DFT results

Compound & Space group & System & Method & Remark & Result \\
\hline
CaZnSi & P63/mmc & (10-10) surface, ending in 2 Ca over ZnSi and, on the other side, ending in ZnSi over ZnSi & DFT-r2SCAN & - & mean surface energy γ 1.37 J m⁻²; mean tensile surface stress averaged over in-plane directions 1.0 N/m \\
2H-tungsten disulfide & P6$_{3}$/mmc, No. 194 & H interstitial & DFT-HSE06 & shallow levels aren't counted & q$_{max}$ (most positive stable charge) 1 e; lowest stable charge state -1 e \\
SrNb2O6 & P21/c & interstitial Sr, in the growth that favours it most & r2SCAN with HSE06 band edges & further charges may be stable & energy of formation for net charge +2 with the electron chemical potential at the VBM -5.91 eV; energy of formation for net charge +1 with the electron chemical potential at the VBM -1.86 eV \\
CaTi2O5 & Pbam & Ni on Ti's site, site 4h at 0.12 0.64 0.5 & DFT-HSE06 & further charges may be stable & ε(4+/3+) − E$_{v}$ 0.61 eV; E$_{c}$ − ε(4+/3+) 3.68 eV; ε(3+/-) − E$_{v}$ 0.77 eV; E$_{c}$ − ε(3+/-) 3.52 eV; ε(-/2-) − E$_{v}$ 2.22 eV; E$_{c}$ − ε(-/2-) 2.07 eV \\